| Compound | Space group | Case | Method | Remark | Average volume per atom [Å³/atom] |
|---|---|---|---|---|---|
| CdMnSSe | R3m | - | DFT-PBEsol | not the ground state | 19 |
| Ga2AlN3 | Cc | -2% biaxial strain in the (001) plane | DFT-PBE | - | 11 |